Within HSE06, MnFe3Co [Cm] is found to have a theoretical E_gap of 0.00 eV.